At the HSE06@PBE level, Mg3ZnO4 (#123) (-1.5% uniaxial strain along [001]) shows a calculated band gap of 4.92 eV.
According to DFT (PBE), TiTaSiGe (#47) (+2% uniaxial strain along [100]) has a lattice constant a of 3.687 Å, a lattice constant b of 4.654 Å, a lattice constant c of 7.486 Å, a density of 8.520 g/cm³, a mean distance to the nearest neighbour of 2.612 Å and a shortest distance from Ge to its first shell of neighbours of 2.596 Å.
At the DFT (PBEsol) level, TiMn2 (P63/mmc) (+3% uniaxial strain along [1-100], other dimensions held) shows a mean distance to the nearest neighbour of 2.449 Å, a shortest distance from Ti to its first shell of neighbours of 2.742 Å and a longest distance from Ti to its first shell of neighbours of 2.925 Å.
At the r²SCAN+D3(BJ) level, WMoSe2Te2 (#187) (+1% biaxial strain in the (0001) plane, other dimensions held) shows an energy relative to the unstrained cell of 2.597 meV/atom and a mean in-plane stress, positive in tension of 1.895 GPa.
According to PET-OMat-S (machine-learned potential), zinc-blende SiGe (F-43m) has a volume of 22.0 Å³/atom.
At the revPBE level, MnTi2S2Se2 (#12) shows a density of states at the Fermi level of 0.434 states/eV per atom, a spin polarisation near the Fermi level of -45.88 % and a largest spin moment on one atom of 3.497 μB.
According to mBJ, Zr3Sn3N8 (R-3m) (on the lattice of Zr3Ge3N8) has a calculated smallest direct gap of 2.898 eV.
At the DFT (PBE) level, SrHfCO (#160) (-0.8% biaxial strain in the (0001) plane) shows an energy relative to the unstrained cell of 1.909 meV/atom and a mean in-plane stress, positive in tension of -2.430 GPa.
At the r2SCAN meta-GGA level, Li7Mn4IrO12 (#5) shows a density of 5.184 g/cm³, a mean distance to the nearest neighbour of 1.965 Å, a lattice constant a of 5.070 Å, a lattice constant b of 8.610 Å, a lattice constant c of 9.681 Å and a β of the conventional cell of 98.45 °.
At the PET-OMat-S (machine-learned potential) level, CoPt2Ni (Pmmm) (+1.5% biaxial strain in the (100) plane) shows a volume of 13.7 Å³/atom.
According to TPSS, Li6O2ClBr (P4/mmm) (-1% biaxial strain in the (001) plane) has an electron effective mass of 0.43 m_e.
According to DFT (PBEsol), spinel tin nitride (remark: doubtful) has a hole mass (harmonic mean over directions) of 0.820 m_e.
At the HSE06@PBE level, SnWO5 (#107) (at 9 GPa) shows a calculated band gap of 3.84 eV.
According to DFT (PBEsol), TiPt3Al2 (#164) has a formation energy of -0.95 eV/atom.
According to DFT (PBE), Ba2ZrRuO6 (#225) (-3% biaxial strain in the (001) plane) has a volume of 13.5 Å³/atom.
According to DFT (PBE), Y3Fe4Al7 (#71) has a formation energy of -0.34 eV/atom.
According to PET-OMat-S+D3(BJ) (machine-learned potential), TiSiC2 (#186) has a bulk modulus of 185 GPa.
At the GFN1-xTB (tight binding) level, Ga4SbAs3 (#215) (on the lattice of In4SbAs3) shows a bulk modulus of 25 GPa.
At the DFT (PBEsol) level, KInS2 (#166) (+0.75% biaxial strain in the (0001) plane) shows a hole mass (harmonic mean over directions) of 0.671 m_e, an energy relative to the unstrained cell of 0.801 meV/atom and a mean in-plane stress, positive in tension of 0.773 GPa.
Experimentally, unstrained BC2N (phase not stated) has a band gap of 2.0 eV. At the DFT-LDA level, BC2N (#17) (-1% uniaxial strain along [001]) shows a calculated band gap of 1.99 eV.
At the DFT (PBEsol) level, sillimanite (Al2SiO5) (-3% biaxial strain in the (100) plane) shows an electron effective mass of 0.43 m_e.
According to vdW-DF-cx, TaNbS8 (#89) has a density of states within about 0.2 eV of the Fermi level of 0.255 states/eV per atom.
According to DFT-LDA, scandium monoselenide (#164) (remark: doubtful: it includes the strain energy of another functional's geometry) has a formation energy of -1.55 eV/atom.
At the DFT (PBEsol) level, TiTaGe2 (#25) (+1% biaxial strain in the (100) plane) shows a longest distance from Ge to its first shell of neighbours of 3.040 Å and a strain normal to the (100) plane of -1.091 %.
At the MACE-MPA-0+D3(BJ) (machine-learned potential) level, AlB5N6 (#155) shows a volume of 9.3 Å³/atom.
At the PET-OMat-S (machine-learned potential) level, AgCu2Sn (Pmmn) shows a volume of 16.1 Å³/atom.
At the HSE06 hybrid DFT level, ZnSnO2 (I4mm) shows a calculated band gap of 2.22 eV.
At the DFT (PBEsol) level, Ti2NbWCo8 (Pmm2) (+1% biaxial strain in the (010) plane) shows a longest distance from W to its first shell of neighbours of 2.875 Å and a strain normal to the (010) plane of -0.712 %.
According to r2SCAN meta-GGA, TiVO4 (#11) (-4.5% biaxial strain in the (100) plane) has a largest spin moment on one atom of 0.990 μB.
According to DFT-LDA, GaAl2PAs2 (P3m1) (-0.75% uniaxial strain along [0001]) has a hole mass (harmonic mean over directions) of 0.168 m_e.
According to rSCAN, fluorite IrO2 (Fm-3m) (remark: doubtful: it includes the strain energy of another functional's geometry) has an energy relative to the Pa-3 structure of 354.6 meV/atom.
At the DFT (PBEsol) level, SiGe3C4 (#215) (+1% uniaxial strain along [001]) shows a calculated smallest direct gap of 1.595 eV.